Simulation summary

According to r2SCAN, oxygen vacancy occupied by two hydrogen atoms in low-density amorphous InGaZnO4 (5.53 g/cm³) (remark: a learned potential made the glass; not checked against measurements; the RPA puts such levels lower in energy) has a standard deviation over sites of the transition level (+2/0) of 0.17 eV and a standard deviation over sites of the transition level (+2/0, after any downhill hop at each charge) of 0.18 eV.
According to transition-state theory on r²SCAN+rVV10, SiCl4 adsorbed on methyl-functionalized amorphous SiO2 (model of SiOCH) with 2.8 Si-CH3/nm² and 1.4 OH/nm² (1.45 nm² periodic slab, gas held at 10 Pa) (remark: not checked against measurements; one patch of a glass that a learned potential made; the slab may have a lower form) has a log10 of the equilibrium fractional coverage by the intact molecule, ignoring reactions (250 °C) of -8.1.